OsN2 [Pnnm] / LAK / density of states within about 0.4 eV of the Fermi energy: 0.305 states/eV per atom
AlInSc2N4 [Pm, no. 6] / GGA-PBEsol (remark: doubtful) / hole effective mass m_h* harmonically averaged over directions: 1.002 m_e
GaInNAs [P3m1, no. 156] / r²SCAN / computed energy band gap: 0.00 eV
Ga2Np [P6/mmm, no. 191] / HSE06 / computed energy band gap: 0.00 eV
WV4Al [F-43m] / GGA-PBEsol / density of states within about 0.4 eV of the Fermi energy: 1.216 states/eV per atom
BiSc [P63/mmc, no. 194] / mBEEF / density of states within about 0.4 eV of the Fermi energy: 0.241 states/eV per atom
Al2GaInSb2As2 [P2, no. 3], (1,1) superlattice / HSE06 / computed energy band gap: 0.00 eV
AuCdTi2 [P4mm, no. 99], (1,1) superlattice / r²SCAN / density: 9.558 g/cm3 / avg. NN distance r_NN: 2.810 Å / unit-cell parameter a: 3.305 Å / lattice constant c: 6.445 Å / average distance between Au and its 14 nearest neighbours: 3.019 Å / average distance between Cd and its 14 nearest neighbours: 3.052 Å
Pt2NdGe2 [I4/mmm, no. 139] / PBEsol+SOC / net magnetic moment μ: 0.70 μ_B/atom
Ba2KCsSb2 [P-6m2, no. 187], (2,2) superlattice / HSE06 / volume: 40.8 Å3/atom
YAl2 [Fd-3m] / MACE-MPA-0 (machine-learned potential) / volume: 20.4 Å3/atom
Ni4Co4N [Pmm2, no. 25], (2,2) superlattice / PBEsol+DMFT / largest paramagnetic-state d-shell local moment at long times: 1.470 Bohr magnetons / largest instantaneous d-shell moment m_inst: 1.838 Bohr magnetons / quasiparticle mass enhancement: 2.675